Computed values

Task: estimate the DFT-PBEsol result for Ga7P5As2 in No. 160.
Answer: transverse acoustic velocity vT in polycrystalline form 3.327 km/s and ΘD (elastic) 399.4 K